{"formula": "VWTe4", "sg": "P-6m2, No. 187", "xc": "PBEsol+DMFT", "largest lasting moment of a d shell in the paramagnet [μB]": 0.771, "largest instantaneous moment of a d shell [μB]": 2.009, "mass enhancement of the quasiparticles": 1.739}
{"formula": "ReNbTa2", "sg": "Fm-3m, No. 225", "xc": "PBEsol+DMFT", "largest lasting moment of a d shell in the paramagnet [μB]": 0.120, "largest instantaneous moment of a d shell [μB]": 1.720, "mass enhancement of the quasiparticles": 1.053}
{"formula": "CuFe3", "sg": "I4/mmm, No. 139", "xc": "PBEsol+DMFT", "largest lasting moment of a d shell in the paramagnet [μB]": 2.000, "largest instantaneous moment of a d shell [μB]": 2.471}
{"formula": "Cr4Te5Se3", "sg": "R3, No. 146", "xc": "PBEsol+DMFT", "largest lasting moment of a d shell in the paramagnet [μB]": 3.662, "largest instantaneous moment of a d shell [μB]": 3.852}
{"formula": "L12 CrPt3", "sg": "Pm-3m", "xc": "PBEsol+DMFT", "largest lasting moment of a d shell in the paramagnet [μB]": 3.530, "largest instantaneous moment of a d shell [μB]": 3.771}
{"formula": "CoPdCu2N", "sg": "P4/mmm", "case": "-4.5% biaxial strain in the (001) plane", "xc": "PBEsol+DMFT", "remark": "doubtful: differences from other cells or methods may come from unequal k-meshes, smearings or other settings", "largest lasting moment of a d shell in the paramagnet [μB]": 1.434, "largest instantaneous moment of a d shell [μB]": 1.734}
{"formula": "theta-manganese mononitride", "case": "uniaxial [110] strain of +3%, laterally clamped", "xc": "PBEsol+DMFT", "largest lasting moment of a d shell in the paramagnet [μB]": 3.769, "largest instantaneous moment of a d shell [μB]": 3.936}
{"formula": "CoLuF6", "sg": "R-3, No. 148", "xc": "PBEsol+DMFT", "largest lasting moment of a d shell in the paramagnet [μB]": 3.820, "largest instantaneous moment of a d shell [μB]": 3.841}
{"formula": "TiHf3Se5Te3", "sg": "P3m1, No. 156", "xc": "PBEsol+DMFT", "largest lasting moment of a d shell in the paramagnet [μB]": 0.072, "largest instantaneous moment of a d shell [μB]": 1.494, "mass enhancement of the quasiparticles": 1.082}
{"formula": "SnVZr", "sg": "P4/nmm, No. 129", "xc": "PBEsol+DMFT", "largest lasting moment of a d shell in the paramagnet [μB]": 0.326, "largest instantaneous moment of a d shell [μB]": 1.969, "mass enhancement of the quasiparticles": 1.309}
{"formula": "Pt2Co3Gd", "sg": "P6/mmm, No. 191", "xc": "PBEsol+DMFT", "largest lasting moment of a d shell in the paramagnet [μB]": 1.066, "largest instantaneous moment of a d shell [μB]": 1.702, "mass enhancement of the quasiparticles": 2.839}
{"formula": "TiPtHg", "sg": "P4/nmm", "xc": "PBEsol+DMFT", "largest lasting moment of a d shell in the paramagnet [μB]": 0.236, "largest instantaneous moment of a d shell [μB]": 1.629, "mass enhancement of the quasiparticles": 1.193}
{"formula": "CoLu2MgO6", "sg": "R-3, No. 148", "xc": "PBEsol+DMFT", "largest lasting moment of a d shell in the paramagnet [μB]": 0.991, "largest instantaneous moment of a d shell [μB]": 1.532}
{"formula": "stannite copper manganese tin sulfide", "case": "+1.5% biaxial strain in (110), no Poisson relaxation", "xc": "PBEsol+DMFT", "largest lasting moment of a d shell in the paramagnet [μB]": 4.497, "largest instantaneous moment of a d shell [μB]": 4.542}
{"formula": "Al2Co3Ti", "sg": "P4/mmm, No. 123", "xc": "PBEsol+DMFT", "largest lasting moment of a d shell in the paramagnet [μB]": 0.285, "largest instantaneous moment of a d shell [μB]": 1.592, "mass enhancement of the quasiparticles": 1.522}
{"formula": "AlNiCrTi", "sg": "F-43m, No. 216", "case": "uniaxial [001] strain of +2.4%, laterally clamped", "xc": "PBEsol+DMFT", "largest lasting moment of a d shell in the paramagnet [μB]": 2.481, "largest instantaneous moment of a d shell [μB]": 2.980}
{"formula": "Pt2PdFe", "sg": "P4/mmm, No. 123", "case": "uniaxially strained by -0.75% along [110]", "xc": "PBEsol+DMFT", "largest lasting moment of a d shell in the paramagnet [μB]": 2.930, "largest instantaneous moment of a d shell [μB]": 3.062}
{"formula": "SnTi3CGe3", "sg": "P3m1", "xc": "PBEsol+DMFT", "largest lasting moment of a d shell in the paramagnet [μB]": 0.224, "largest instantaneous moment of a d shell [μB]": 1.637, "mass enhancement of the quasiparticles": 1.216}
{"formula": "GaCoRuZr", "sg": "F-43m, No. 216", "xc": "PBEsol+DMFT", "largest lasting moment of a d shell in the paramagnet [μB]": 0.054, "largest instantaneous moment of a d shell [μB]": 1.433, "mass enhancement of the quasiparticles": 1.270}
{"formula": "hexagonal FeInO3", "sg": "P63/mmc, No. 194", "case": "6 GPa", "xc": "PBEsol+DMFT", "remark": "not the ground state", "largest lasting moment of a d shell in the paramagnet [μB]": 4.662, "largest instantaneous moment of a d shell [μB]": 4.692}
{"formula": "FeAuNi", "sg": "I4mm", "xc": "PBEsol+DMFT", "largest lasting moment of a d shell in the paramagnet [μB]": 2.493, "largest instantaneous moment of a d shell [μB]": 2.718}
{"formula": "Hf2Nb2CN2", "sg": "Imm2", "xc": "PBEsol+DMFT", "largest lasting moment of a d shell in the paramagnet [μB]": 0.133, "largest instantaneous moment of a d shell [μB]": 1.676, "mass enhancement of the quasiparticles": 1.070}
{"formula": "MnTe (manganese telluride)", "sg": "Cmc21, No. 36", "case": "uniaxially strained by +2.4% along [100]", "xc": "PBEsol+DMFT", "largest lasting moment of a d shell in the paramagnet [μB]": 4.759, "largest instantaneous moment of a d shell [μB]": 4.784}
{"formula": "Ni2AlRu3", "sg": "P3m1, No. 156", "xc": "PBEsol+DMFT", "largest lasting moment of a d shell in the paramagnet [μB]": 0.179, "largest instantaneous moment of a d shell [μB]": 1.579, "mass enhancement of the quasiparticles": 1.432}
{"formula": "Ta3VCN3", "sg": "P3m1, No. 156", "case": "in the VW3CN3 lattice", "xc": "PBEsol+DMFT", "largest lasting moment of a d shell in the paramagnet [μB]": 0.167, "largest instantaneous moment of a d shell [μB]": 1.704, "mass enhancement of the quasiparticles": 1.112}
{"formula": "W3NiB4", "sg": "Cm, No. 8", "xc": "PBEsol+DMFT", "largest lasting moment of a d shell in the paramagnet [μB]": 0.060, "largest instantaneous moment of a d shell [μB]": 1.046, "mass enhancement of the quasiparticles": 1.082}
{"formula": "VB3", "sg": "C2/m, No. 12", "xc": "PBEsol+DMFT", "largest lasting moment of a d shell in the paramagnet [μB]": 0.000, "largest instantaneous moment of a d shell [μB]": 1.740, "mass enhancement of the quasiparticles": 1.124}
{"formula": "PtZrVS6", "sg": "P3m1, No. 156", "case": "in the HfZrPtS6 lattice", "xc": "PBEsol+DMFT", "largest lasting moment of a d shell in the paramagnet [μB]": 1.256, "largest instantaneous moment of a d shell [μB]": 2.020, "mass enhancement of the quasiparticles": 2.206}
{"formula": "Ti4N", "sg": "Pm-3m, No. 221", "case": "in the Zr4N lattice", "xc": "PBEsol+DMFT", "largest lasting moment of a d shell in the paramagnet [μB]": 0.710, "largest instantaneous moment of a d shell [μB]": 1.816, "mass enhancement of the quasiparticles": 1.499}
{"formula": "LiNbO2 (lithium niobite)", "sg": "P63/mmc, No. 194", "xc": "PBEsol+DMFT", "largest lasting moment of a d shell in the paramagnet [μB]": 0.000, "largest instantaneous moment of a d shell [μB]": 1.511}
{"formula": "PdRhO2 delafossite", "case": "uniaxially strained by -3% along [11-20]", "xc": "PBEsol+DMFT", "largest lasting moment of a d shell in the paramagnet [μB]": 0.095, "largest instantaneous moment of a d shell [μB]": 1.033, "mass enhancement of the quasiparticles": 1.274}
{"formula": "Y3NiLi2Al3", "sg": "P-62m", "xc": "PBEsol+DMFT", "largest lasting moment of a d shell in the paramagnet [μB]": 0.055, "largest instantaneous moment of a d shell [μB]": 0.994, "mass enhancement of the quasiparticles": 1.031}